Simulation summary

Formula	Symmetry	Case	Functional	Remark	Result	observed
ordered Mg0.25Zn0.75S	P3m1, No. 156	-	PBEsol	-	unit-cell parameter a 3.831 Å; lattice parameter c 25.18 Å	-
W8Ru	I4/mmm, No. 139	-	r2SCAN	-	unit-cell parameter a 9.463 Å; lattice parameter c 3.157 Å; volumetric mass density 18.46 g cm⁻³; mean nearest-neighbor separation 2.718 Å; minimum interatomic distance 2.707 Å	-
Ba2SrNBi	P2/m, No. 10	-	r2SCAN	-	unit-cell parameter a 5.286 Å; b 5.531 Å; lattice parameter c 5.528 Å	-
lithium tetracyanoborate	P-43m, No. 215	silicon-on-boron substitution, 1/4 substitution	r2SCAN	-	unit-cell parameter a 5.558 Å; mean dopant–neighbour distance over the 4 closest atoms 1.821 Å; volume change per atom 3.752 %	-
double perovskite Ba2YSbO6	-	lanthanum-on-yttrium substitution, 1/4 substitution	HSE06	-	unit-cell parameter a 8.475 Å; mean dopant–neighbour distance over the 6 closest atoms 2.297 Å; volume change per atom 2.211 %	-
SrIr4Ga2Ge4	I-42m, No. 121	-	r2SCAN	-	unit-cell parameter a 6.685 Å; lattice parameter c 8.932 Å; volumetric mass density 10.70 g cm⁻³; mean nearest-neighbor separation 2.495 Å; minimum interatomic distance 2.370 Å	-
Co2Pd3Ni3	Cm, No. 8	-	r2SCAN	-	unit-cell parameter a 10.98 Å; b 2.639 Å; lattice parameter c 8.718 Å	-
ordered Sn0.1875Si0.8125	Cm, No. 8	-	PBEsol	-	unit-cell parameter a 6.896 Å; b 3.981 Å; lattice parameter c 26.27 Å	-
YSc3Ni4	R-3m, No. 166	-	r2SCAN	-	unit-cell parameter a 4.464 Å; lattice parameter c 23.09 Å	-
Cu2Cr3TaS8	R-3m, No. 166	cadmium-on-chromium substitution, 1/6 substitution	r2SCAN	not the ground state	unit-cell parameter a 7.133 Å; lattice parameter c 17.16 Å; mean dopant–neighbour distance over the 6 closest atoms 2.625 Å; volume change per atom 2.668 %	-
silver indium telluride	P-4m2, No. 115	gallium-on-indium substitution, 1/8 substitution	r2SCAN	-	unit-cell parameter a 4.518 Å; lattice parameter c 6.586 Å; mean dopant–neighbour distance over the 4 closest atoms 2.666 Å; volume change per atom -1.257 %	-
HNiOCl	P63mc, No. 186	-	HSE06	-	unit-cell parameter a 3.295 Å; lattice parameter c 10.88 Å; volumetric mass density 3.608 g cm⁻³; mean nearest-neighbor separation 1.607 Å; minimum interatomic distance 0.963 Å	HNiOCl (C19 type, hexagonal 6-layer cell, R-3m): density = 3.57 g/cm³ (293 K, displacement in decalin)
TaV2MoO6	P1, No. 1	fluorine-on-oxygen substitution (site 2 of 2), 1/18 substitution	r2SCAN	doubtful	unit-cell parameter a 5.151 Å; b 5.045 Å; lattice parameter c 5.737 Å; mean dopant–neighbour distance over the 4 closest atoms 2.208 Å; volume change per atom 0.446 %	-
Ag5ZnSb	P4/mmm, No. 123	-	PBEsol	-	unit-cell parameter a 4.026 Å; lattice parameter c 8.027 Å	-
zincblende Si0.5Ge0.5	-	sodium-on-silicon substitution, 1/27 substitution	r2SCAN	-	unit-cell parameter a 5.562 Å; mean dopant–neighbour distance over the 4 closest atoms 2.770 Å; volume change per atom 0.898 %	-
Fr2WBr6	Fm-3m	-	r2SCAN	-	unit-cell parameter a 10.92 Å; volumetric mass density 5.659 g cm⁻³; mean nearest-neighbor separation 2.833 Å; minimum interatomic distance 2.538 Å	-